1. α-cristobalite SiO<sub>2</sub>(101) at a hydroxyl coverage of 4.9 nm⁻² (one OH per silanol Si), reaction O-Zr(NEtMe)3* + N2H4 → O-Zr(NEtMe)2(NHNH2)* + HNEtMe (co-reactant's ligand exchange; following O-H* + Zr(NEtMe)4 → O-Zr(NEtMe)3* + HNEtMe; the grafted Zr is bonded to one O and one OH of the surface), simulation box cross-sectional area: 1.63 nm2: transition-state theory on HSE06-D3(BJ)//r2SCAN+rVV10 with a ωB97M-V cluster correction (remark: r2SCAN+rVV10 missed its lab check on barriers; a barrierless path may exist; a higher saddle may lie on the way; a lower path may exist) log10 of the rate constant (s⁻¹) for reaction from the adsorbed state at 100 °C 2.1, log10 of the rate constant (s⁻¹) for reaction from the adsorbed state at 200 °C 4.2, log10 of the rate constant (s⁻¹) for reaction from the adsorbed state at 300 °C 5.6, log10 of the rate constant (s⁻¹) for reaction from the adsorbed state at 400 °C 6.6
2. bilayer of H-MoSeTe (Se-Mo-Te from the bottom) in AbA AbA stacking, bottom-up stacking notation, uppercase anions: optB86b-vdW (remark: not checked against measurements; sensitive to the choice of valence shells) relative stacking energy (AbA BcB set to zero) 87.24 meV per unit cell, distance from the top atomic plane of the lower layer to the bottom atomic plane of the upper layer 3.945 Å
3. rutile SnO2 (space group P42/mnm), In on Sn's site next to interstitial H, charge +1, spin 1/2, about C1 symmetry, nucleus: O with 2 Sn at 2.17 to 2.18 Å and 1 In at 2.30 Å, with the most spin: HSE ¹⁷O principal hyperfine coupling constant (smallest in magnitude) 78.8 MHz, intermediate-magnitude principal value of the ¹⁷O hyperfine tensor 80.1 MHz, principal component of A(¹⁷O) with the largest absolute value -315 MHz, core-polarization contribution to the ¹⁷O isotropic hyperfine coupling constant 113 MHz
4. SiH<sub>3</sub>Cl* → SiH<sub>3</sub>* + Cl* step on a NiSi(111) slab with Ni/Si termination and 1.3 iPr-amd per nm² already adsorbed, 1.54 nm² cell, iPr-amd: N,N'-diisopropylacetamidinate: r2SCAN+rVV10//rev-vdW-DF2 (remark: the same calculation in rev-vdW-DF2 missed its lab check on clean surfaces' barriers; the clean surface was searched harder than the layer; only an estimate, as no saddle converged; the clean surface's cell may differ in width; it binds differently on the clean surface) TS energy shift, covered minus clean surface, gas-referenced -0.54 eV
5. 2H-molybdenum disulphide, Nb–vacancy defect pair (Nb<sub>Mo</sub>–v<sub>S</sub>), polytype 2H, measured unit-cell dimensions, charge q = -1: r²SCAN (remark: the vacancy's electrons may be shared out unevenly) mean QTAIM charge q(S) of 2 atoms 4.0 Å from the centre of the defect -0.66 e, mean QTAIM charge q(Mo) of 2 atoms 4.1 Å from the centre of the defect 1.22 e
6. a-In-Zn-O (cation ratio In:Zn = 1:1), In atom (bonded to 5 O at 2.09 to 2.35 Å), no defects, quench #6: LAK on r2SCAN geometries (remark: such values missed their lab check, which had only other elements; a learned potential made the glass) indium-115 quadrupolar coupling C_Q -129 MHz
7. TiBr<sub>2</sub>* + H* -> TiBr* + HBr* on Si/Ti-terminated C54 TiSi<sub>2</sub> (131) (lattice parameters a < b < c): rev-vdW-DF2 (remark: this method puts whole depositions too far uphill) reaction energy with each species adsorbed separately 2.42 eV
8. amorphous In-Ga-Zn oxide (In:Ga:Zn = 1:2:1), O vacancy holding one H (charge 0; as H on metal; the missing O was bonded to 2 Ga and 1 Zn; nearest metals Zn at 1.7 Å, Ga at 1.9 Å, Ga at 1.9 Å, Ga at 3.1 Å and Zn at 3.3 Å): HSE06 on r2SCAN geometries (remark: not checked against measurements; a learned potential made the glass; it may ionize in a larger cell; this form is never the stable one in HSE06) rms EPR linewidth ΔB<sub>rms</sub> (whole pattern, In, Ga and H hyperfine structure) 93.5 mT, rms width of the whole ESR spectrum from In, Ga and H hyperfine coupling with the dominant nucleus omitted 29.9 mT, spin participation ratio (as a fraction of a cell of about 170 atoms) 0.038
9. first transition state in the aqueous cleavage of the Si-O bond of Si(OH)3-OPO(OH)2 (a cluster model of phosphosilicate glass) by two HF, 3 further explicit waters, etchant at 1 mol/L, its parts already together, associative path; at this point: Si-F forms and H transfer: B3LYP-D4/C-PCM Si–O(leaving group) distance 1.669 Å, imaginary frequency magnitude 188 1/cm, forming Si–F bond distance 2.172 Å, angle between the forming bond and the leaving-group bond 82 deg
10. a-In-Ga-O (cation ratio In:Ga = 1:5), Ga atom (bonded to 5 O; 3.86 Å from the defect) at an O vacancy (charge 0; the missing O was bonded to 1 In and 2 Ga; nearest metals Ga at 1.4 Å, In at 2.0 Å, Ga at 2.7 Å, Ga at 2.9 Å and Ga at 3.3 Å): HSE06 on r2SCAN geometries (remark: such values missed their lab check; a learned potential made the glass) ⁷¹Ga quadrupolar coupling constant C_Q -7.4 MHz
11. amorphous HfO2 on amorphous Al2O3, Hf atom (bonded to 1 H at 1.90 Å and 5 O at 2.04 to 2.16 Å; bonded to the added H; 1.5 Å into the amorphous HfO2 from the interface) at an O vacancy with added H (charge +1; 0.5 Å into the amorphous HfO2 from the interface) in a stack: HSE06 ΔSCF (remark: atoms' shifts narrowly missed their lab check; one small model of the interface; includes a wider rearrangement of the stack; atoms move off their sites; the frozen core made Hf's shifts 21% too large in test molecules) Hf 4f CLS vs. the same atom with the defect absent -0.13 eV
12. zinc-blende cadmium telluride (space group F-43m), interstitial H (H<sub>i</sub>): HSE highest stable defect charge state 1 e, lowest charge state that is stable -1 e
13. reaction Al(CH3CH(CH2)CH3)I* → AlI* + CH3CH(CH2)CH3* on Al/Cu-terminated θ-CuAl2(101): r2SCAN+rVV10//rev-vdW-DF2 (remark: this method puts whole depositions too far uphill) reaction energy with each species adsorbed separately 0.06 eV
14. free-standing (001) slab of monoclinic (P21/c) HfO<sub>2</sub> with 6 cation layers, dopants in the second cation layer: 2 In for Hf and 1 O vacancy in a bare 2×1 cell of 53 Å²: r2SCAN+rVV10 (remark: not checked against measurements; the k-mesh can miss a band edge) depth of the valence band maximum below the vacuum level of the face near the dopants 7.38 eV, E<sub>vac</sub> − E<sub>VBM</sub> at the far surface 7.01 eV, E<sub>EA</sub> at the dopant-side face 4.40 eV, far-side electron affinity 4.03 eV, calculated bandgap energy (counting any surface states) 2.99 eV
15. stibnite antimony sulfide (space group Pnma), Bi at the Sb position (Bi<sub>Sb</sub>), 4c Wyckoff site, 6 S neighbors, mean distance 2.84 Å: r2SCAN+rVV10 with HSE06 band edges (remark: spin-orbit coupling matters here, and is left out; a charge may not be stable; a lower state may be missing) (2+/0) CTL above the VBM 0.27 eV, (2+/0) CTL below the CBM 1.55 eV
16. amorphous In-Ga-Zn oxide (In:Ga:Zn = 3:1:2), In atom (bonded to 6 O; 3.92 Å from the defect) at an O vacancy holding two H (charge 0; as two H on metals; the missing O was bonded to 2 In, 1 Ga and 1 Zn; nearest metals In at 2.0 Å, In at 2.2 Å, Ga at 2.3 Å, Zn at 2.8 Å and Ga at 3.3 Å): r²SCAN (remark: such values missed their lab check, which had only other elements; a learned potential made the glass; includes a lasting rearrangement of the glass) indium-115 quadrupolar coupling C_Q 257 MHz, EFG asymmetry parameter η 0.62